[a collision-limit estimate on ωB97M(2)//PBE0-D3(BJ)] gas-phase reaction [AlMe2(vinyl)]2 → 2 AlMe2(vinyl) (remark: not checked against measurements): common logarithm of an upper bound on the high-pressure-limit rate constant in s⁻¹ at 200 °C = 8.7, common logarithm of an upper bound on the high-pressure-limit rate constant in s⁻¹ at 300 °C = 10.7, common logarithm of an upper bound on the high-pressure-limit rate constant in s⁻¹ at 400 °C = 12.0
[a collision-limit estimate on PBE0-D3(BJ)] gas-phase reaction Y(NEt2)3 → Y(NEt2)2 + NEt2 (remark: not checked against measurements): common logarithm of an upper bound on the high-pressure-limit rate constant in s⁻¹ at 200 °C = -17.0, common logarithm of an upper bound on the high-pressure-limit rate constant in s⁻¹ at 300 °C = -10.4, common logarithm of an upper bound on the high-pressure-limit rate constant in s⁻¹ at 400 °C = -5.7
[a collision-limit estimate on r2SCAN-D4//PBE0-D3(BJ)] gas-phase reaction Mg(EtCp)2 → Mg(EtCp) + EtCp (remark: not checked against measurements): common logarithm of an upper bound on the high-pressure-limit rate constant in s⁻¹ at 200 °C = -14.0, common logarithm of an upper bound on the high-pressure-limit rate constant in s⁻¹ at 300 °C = -7.9, common logarithm of an upper bound on the high-pressure-limit rate constant in s⁻¹ at 400 °C = -3.7
[a collision-limit estimate on ωB97M(2)//PBE0-D3(BJ)] the gas-phase reaction MoCl4(PMe3)2 → MoCl3(PMe3)2 + Cl (remark: not checked against measurements): common logarithm of an upper bound on the high-pressure-limit rate constant in s⁻¹ at 200 °C = -18.5, common logarithm of an upper bound on the high-pressure-limit rate constant in s⁻¹ at 300 °C = -12.4, common logarithm of an upper bound on the high-pressure-limit rate constant in s⁻¹ at 400 °C = -8.1
[a collision-limit estimate on r2SCAN-D4//PBE0-D3(BJ)] the gas-phase reaction AsFCl2 → AsCl2 + F (remark: not checked against measurements): common logarithm of an upper bound on the high-pressure-limit rate constant in s⁻¹ at 200 °C = -31.4, common logarithm of an upper bound on the high-pressure-limit rate constant in s⁻¹ at 300 °C = -23.0, common logarithm of an upper bound on the high-pressure-limit rate constant in s⁻¹ at 400 °C = -17.1
[a collision-limit estimate on ωB97M(2)//PBE0-D3(BJ)] gas-phase reaction SiF3Cl → SiF3 + Cl (remark: not checked against measurements): common logarithm of an upper bound on the high-pressure-limit rate constant in s⁻¹ at 200 °C = -36.8, common logarithm of an upper bound on the high-pressure-limit rate constant in s⁻¹ at 300 °C = -27.4, common logarithm of an upper bound on the high-pressure-limit rate constant in s⁻¹ at 400 °C = -20.8
[a collision-limit estimate on CCSD(T)//PBE0-D3(BJ)] gas-phase reaction ZrCl4(PH3) → ZrCl4 + PH3 (remark: not checked against measurements): common logarithm of an upper bound on the high-pressure-limit rate constant in s⁻¹ at 200 °C = 12.5
[a collision-limit estimate on r2SCAN-D4//PBE0-D3(BJ)] gas-phase reaction TeI → Te + I (remark: not checked against measurements; spin-orbit coupling is treated only roughly): common logarithm of an upper bound on the high-pressure-limit rate constant in s⁻¹ at 200 °C = -6.1, common logarithm of an upper bound on the high-pressure-limit rate constant in s⁻¹ at 300 °C = -2.5, common logarithm of an upper bound on the high-pressure-limit rate constant in s⁻¹ at 400 °C = 0.0
[a collision-limit estimate on r2SCAN-D4//PBE0-D3(BJ)] gas-phase reaction AuCl(CNMe) → AuCl + CNMe, CNMe: methyl isocyanide (remark: not checked against measurements): common logarithm of an upper bound on the high-pressure-limit rate constant in s⁻¹ at 200 °C = -14.3, common logarithm of an upper bound on the high-pressure-limit rate constant in s⁻¹ at 300 °C = -8.7, common logarithm of an upper bound on the high-pressure-limit rate constant in s⁻¹ at 400 °C = -4.7
[a collision-limit estimate on ωB97M(2)//PBE0-D3(BJ)] gas-phase reaction [GaH2(NH2)]2 → 2 GaH2(NH2) (remark: not checked against measurements): common logarithm of an upper bound on the high-pressure-limit rate constant in s⁻¹ at 200 °C = -1.6, common logarithm of an upper bound on the high-pressure-limit rate constant in s⁻¹ at 300 °C = 2.1, common logarithm of an upper bound on the high-pressure-limit rate constant in s⁻¹ at 400 °C = 4.6
[a collision-limit estimate on CCSD(T)//PBE0-D3(BJ)] gas-phase reaction Al(iBu)Cl2 → AlCl2 + iBu (remark: not checked against measurements): common logarithm of an upper bound on the high-pressure-limit rate constant in s⁻¹ at 200 °C = -17.5, common logarithm of an upper bound on the high-pressure-limit rate constant in s⁻¹ at 300 °C = -11.0, common logarithm of an upper bound on the high-pressure-limit rate constant in s⁻¹ at 400 °C = -6.4
[a collision-limit estimate on PBE0-D3(BJ)] gas-phase reaction MoF3Cl2 → MoF3Cl + Cl (remark: not checked against measurements): common logarithm of an upper bound on the high-pressure-limit rate constant in s⁻¹ at 200 °C = -9.5, common logarithm of an upper bound on the high-pressure-limit rate constant in s⁻¹ at 300 °C = -4.9, common logarithm of an upper bound on the high-pressure-limit rate constant in s⁻¹ at 400 °C = -1.7